| Formula | Space group | System | Method | Remark | Result |
|---|---|---|---|---|---|
| AuPd$_{3}$ | I4/mmm, #139 | (100)-oriented surface, t$_{film}$ = 3.9 Å | HSE | - | calculated band gap 0.0 eV |
| VTeSe$_{4}$ | C2/m, #12 | free-standing 2D crystal, thickness of 3 layers | rVV10 | - | work function 5.5 eV |
| Al$_{5}$Cu$_{2}$CoRh$_{2}$ | Amm2, #38 | - | GGA-PBEsol | - | net magnetic moment 0.0 μB per atom |
| W$_{2}$CaB$_{6}$ | Immm, #71 | V$_{\mathrm{B}}$[0] center (3-fold site), calculated in a cell of 27 atoms | rev-vdW-DF2 | - | density of states within about 0.4 eV of the Fermi level 0.312 states/eV per atom |
| Sn$_{6}$PdBa$_{2}$ | P$\bar{3}$m1, #164 | - | HSE | - | calculated band gap 0.0 eV |
| SnPt$_{3}$La | P4mm, #99 | - | HSE | - | density of states within about 0.4 eV of the Fermi level 0.339 states/eV per atom |
| InCaCl$_{3}$ | Cmcm, #63 | H$_{\mathrm{i}}$[0] center, calculated in a cell of 30 atoms | HSE | - | calculated widest gap near the Fermi level 1.634 eV; calculated gap between filled and empty levels 1.188 eV; net spin moment of the cell 1 μB; largest spin moment on one atom 0.265 μB |
| kieserite-type H$_{2}$NiSeO$_{5}$ | - | V$_{\mathrm{H}}$[0] center, calculated in a cell of 36 atoms | GGA-PBEsol | - | reflectance at 589 nm 14.23 %; refractive index at 589 nm 2.136; extinction coefficient at 589 nm 0.356; refractive index at 193 nm 1.757; extinction coefficient at 193 nm 0.705 |
| HfZr2NbN4 | P4/mmm | (110) surface, 11.2 Å film | r2SCAN+D3(BJ)-ATM | - | density of states within about 0.2 eV of the Fermi level 0.325 states/eV per atom |
| Ta$_{2}$Hf$_{2}$S$_{3}$Se$_{5}$ | Pm, #6 | free-standing 2D crystal, thickness of 2 layers | DFT-LDA | doubtful | work function 5.4 eV |
| Ca2AgIn | Fm-3m | Au substituting for Ag, 1 in 8 | vdW-DF-cx | - | density of states within about 0.4 eV of the Fermi level 0.633 states/eV per atom |
| CdSr$_{2}$AsSb | Cmc2$_{1}$, #36 | - | r²SCAN | - | calculated widest gap near the Fermi level 0.736 eV; calculated gap between filled and empty levels 0.736 eV |
| CuScOS | P4/nmm, #129 | (100)-oriented surface, t$_{film}$ = 7.2 Å | HSE | - | mean distance to the nearest neighbour 2.101 Å; distance between the film's outermost nuclei 5.675 Å; shortest distance between two atoms 1.957 Å |
| TiZr$_{3}$Se$_{8}$ | R$\bar{3}$m, #166 | free-standing 2D crystal, thickness of 2 layers | HISS | doubtful: this k-mesh is coarse for a metal | ionization potential 6.3 eV |
| Ga$_{2}$Ni$_{2}$Ca | P4/nmm, #129 | - | HSE | - | calculated band gap 0.0 eV |
| Mg5VO6 | C2/m | (010) surface, 4.5 Å film | mBEEF | - | net magnetic moment 0.2 μB per atom |